When the reaction MoOF4 → MoOF3* + F* at a full inhibitor layer of bis(dimethylamino)dimethylsilane (bound by SiMe2(NMe2)2 + H* → SiC4H12N* + C2H7N; 2.1 per nm²) on a-SiO2 with a surface OH coverage of 4.1 per nm² (surface cell area 1.45 nm², p = 10 Pa) is calculated with transition-state theory on optB88-vdW//r²SCAN+rVV10 (remark: not checked against measurements; from a constrained structure, not a true saddle; one patch of a glass that a learned potential made; the slab has a lower form; with estimated vibrations), the log10 of the surface reaction rate constant relative to the adsorbed state, k in s⁻¹, T = 400 °C is 0.7. When the reaction N-H* + Mo(MeCp)(CO)2(NO) → N-Mo(CO)2(NO)* + MeCpH (Mo(MeCp)(CO)2(NO) = dicarbonyl(methylcyclopentadienyl)(nitrosyl)molybdenum) at a full inhibitor layer of acetic acid (bound by AcOH + NH2* → C2H3O2* + NH3; 4.3 per nm²) on amorphous Si3N4 with 4.3 NH2 and 4.3 NH per nm² (1.16 nm² cell, gas at 10 Pa) is calculated with transition-state theory on optB88-vdW//r²SCAN+rVV10 (remark: not checked against measurements; its edge-sharing tetrahedra may be unusually reactive; one patch of a glass that a learned potential made; the slab has a lower form; with estimated vibrations), the log10 of the surface reaction rate constant relative to the adsorbed state, k in s⁻¹, T = 250 °C is -13.3.